{"formula": "MgPd2Au5", "sg": "Pbam", "case": "neutral Au-on-Pd antisite, 32-atom cell, from the pure elements", "xc": "HSE", "remark": "doubtful: it includes the strain energy of another functional's geometry", "ΔE_f [eV]": 0.6}
{"formula": "GeSiO4", "sg": "P-421m", "case": "neutral Si vacancy, 24-atom cell, from the pure elements", "xc": "LDA", "remark": "doubtful: it includes the strain energy of another functional's geometry", "ΔE_f [eV]": 15.1}
{"formula": "nickel orthosilicate spinel", "case": "Cl_O, site fraction 1/16", "xc": "HSE", "theoretical largest energy gap near the Fermi level [eV]": 3.590, "total magnetic moment per cell [Bohr magnetons]": 15, "largest single-site spin moment (m_max) [Bohr magnetons]": 1.737}
{"formula": "BaLaS2F", "sg": "P4/nmm", "xc": "PBEsol+D3(BJ)", "theoretical direct gap E_g,dir [eV]": 0.188}
{"formula": "CuCoS2", "sg": "R-3m, rhombohedral", "xc": "TM", "hole effective mass m_h* harmonically averaged over directions [mₑ]": 0.996}
{"formula": "Cu2Sb-type MnAlGe", "sg": "P4/nmm", "case": "Si substituting for Mn, 1 in 8", "xc": "r²SCAN+rVV10", "density of electronic states g(E) within roughly 0.4 eV on either side of the Fermi level [states/eV per atom]": 0.305, "spin polarization around the Fermi energy [%]": 23.63, "total magnetic moment per cell [Bohr magnetons]": 17.94, "largest single-site spin moment (m_max) [Bohr magnetons]": 3.047}
{"formula": "Al6N3P2As", "sg": "Pm", "xc": "HLE17", "theoretical largest energy gap near the Fermi level [eV]": 0.508, "theoretical energy separation between the highest filled and lowest empty states [eV]": 0.508}
{"formula": "As4Se3", "sg": "R-3m", "case": "Te substituting for As (3-fold site), 1 in 16", "xc": "r²SCAN+D3(BJ)", "lattice parameter a [Å]": 3.782, "c-axis length [Å]": 39.84, "mean distance between the dopant and its 3 nearest neighbours [Å]": 2.725, "relative variation of the volume per atom [%]": 2.917}
{"formula": "TaCl4", "sg": "C2/m", "case": "neutral Cl vacancy (site 1 of 3), 40-atom cell", "xc": "HSE06+D3(BJ)", "remark": "doubtful", "theoretical largest energy gap near the Fermi level [eV]": 1.069}
{"formula": "CaMgCu2P2", "sg": "P-3m1, trigonal", "xc": "PET-OMAD-S (machine-learned potential)", "mean atomic volume [A^3/atom]": 16}
{"formula": "SrAgCuGe2", "sg": "I-4m2", "case": "Al substituting for Ge, 10% Al", "xc": "r²SCAN", "density of electronic states g(E) within roughly 0.4 eV on either side of the Fermi level [states/eV per atom]": 0.327}
{"formula": "La2Au3Al4Ge", "sg": "C222, orthorhombic", "case": "Ga_Al (site 3 of 3), site fraction 1/12", "xc": "HSE", "density of electronic states g(E) within roughly 0.4 eV on either side of the Fermi level [states/eV per atom]": 0.316}
{"formula": "diiron carbide", "case": "(010) film, thickness ~10 Å, Mn replacing the outermost Fe atoms", "xc": "r²SCAN", "remark": "doubtful", "electron work function [eV]": 4.2}
{"formula": "ScAuSnS2Se(010) slab", "sg": "Cmcm, orthorhombic", "case": "7.0 Å thick film", "xc": "r²SCAN", "theoretical bandgap energy [eV]": 1.9}
{"formula": "AgHg2InS4", "sg": "Cm", "case": "Al substituting for Hg (site 1 of 2), 1 in 8", "xc": "r²SCAN+D3(BJ)", "energy of substitution [eV]": -1.6}
{"formula": "Hf2Zr16Zn3N3", "sg": "P-1, triclinic", "case": "far configuration", "xc": "MACE-MPA-0 (machine-learned potential)", "defect–defect interaction energy (negative if attractive) [eV]": 0.014}
{"formula": "Zr3TaS8", "sg": "R-3m, rhombohedral", "case": "sheet, thickness 1 layer", "xc": "r²SCAN+D3(BJ)-ATM", "cleavage energy [J m-2]": 0.3}
{"formula": "LiYMo3O8", "sg": "P3m1, trigonal", "xc": "GGA-PBEsol", "theoretical largest energy gap near the Fermi level [eV]": 1.365, "theoretical energy separation between the highest filled and lowest empty states [eV]": 1.365}
{"formula": "Ga3NPAs", "sg": "Imm2", "xc": "SevenNet-0 (machine-learned potential)", "mean atomic volume [A^3/atom]": 19}
{"formula": "SrRh6GeAs3", "sg": "P-6m2, hexagonal", "case": "As_Rh^× (12-fold site), supercell of 33 atoms", "xc": "HSE", "density of electronic states g(E) within roughly 0.4 eV on either side of the Fermi level [states/eV per atom]": 0.355}
{"formula": "Ga4N3P", "sg": "Pmn2_1, orthorhombic", "case": "V_N^× (site 2 of 2), 32-atom supercell, referenced to the pure elements", "xc": "N12", "remark": "doubtful: it includes the strain energy of another functional's geometry", "ΔE_f [eV]": 2.4}
{"formula": "Sr2PtPd3Ga4", "sg": "P-4m2", "xc": "r²SCAN", "lattice parameter a [Å]": 4.434, "c-axis length [Å]": 10.12}
{"formula": "Fe3Si", "sg": "Fm-3m", "case": "Sb substituting for Si, 1 in 8", "xc": "GGA-PBEsol", "density of electronic states g(E) within roughly 0.4 eV on either side of the Fermi level [states/eV per atom]": 0.879, "spin polarization around the Fermi energy [%]": 14.32, "total magnetic moment per cell [Bohr magnetons]": 38.8, "largest single-site spin moment (m_max) [Bohr magnetons]": 2.561}
{"formula": "Ba2Hf2ZrO8", "sg": "C2/m, monoclinic", "xc": "r²SCAN", "m_e* [mₑ]": 1.38}
{"formula": "Ga2AlBAs4", "sg": "Cm, monoclinic", "xc": "HSE", "theoretical largest energy gap near the Fermi level [eV]": 1.216, "theoretical energy separation between the highest filled and lowest empty states [eV]": 1.216}
{"formula": "MgZn2O3", "case": "(10-10) film, about 10 Å thick ({211} on the underlying cubic axes), with Cu for the outermost Zn", "xc": "GGA-PBEsol", "density of electronic states g(E) within roughly 0.2 eV on either side of the Fermi level [states/eV per atom]": 0.380, "spin polarization around the Fermi energy [%]": -61.72, "largest single-site spin moment (m_max) [Bohr magnetons]": 0.335}
{"formula": "TiPtGa", "sg": "P63/mmc", "xc": "PBEsol+DMFT", "largest long-lived d-shell local moment in the paramagnetic state [Bohr magnetons]": 0.270, "maximum instantaneous local moment of a d shell [Bohr magnetons]": 1.609, "quasiparticle mass enhancement 1/Z": 1.223}
{"formula": "Ti5In4Ga", "sg": "P4/mmm", "case": "(110) surface, 6.2 Å film", "xc": "HSE", "theoretical bandgap energy [eV]": 0.0}
{"formula": "Ag12InAl3", "sg": "P4/mmm", "xc": "r²SCAN", "lattice parameter a [Å]": 4.067, "c-axis length [Å]": 16.54}
{"formula": "HfZr2SnO8", "sg": "P-42m", "xc": "r²SCAN", "remark": "doubtful: two programs disagree under PBEsol", "hole effective mass m_h* harmonically averaged over directions [mₑ]": 2.853}
{"formula": "In7Te10", "sg": "R32", "case": "Bi substituting for In (site 3 of 3), 1 in 14", "xc": "HSE", "theoretical largest energy gap near the Fermi level [eV]": 1.740, "theoretical energy separation between the highest filled and lowest empty states [eV]": 1.740}
{"formula": "In4Sn5", "sg": "C2/m, monoclinic", "xc": "r²SCAN", "mean atomic volume [A^3/atom]": 27}